H_i in a melt-quenched a-InGaZnO$_4$ model, dT/dt = -3 K/ps during the quench, sample #6, 168 atoms by DD-PBE0 (remark: a learned potential made the glass; not checked against measurements) → E$_c$ − E(+1/-1) between the ground-state sites of the two charge states (q = -1: hydride only) -0.66 eV, depth of the thermodynamic transition level ε(+1/-1) below the CBM, using the most stable site for each charge -0.35 eV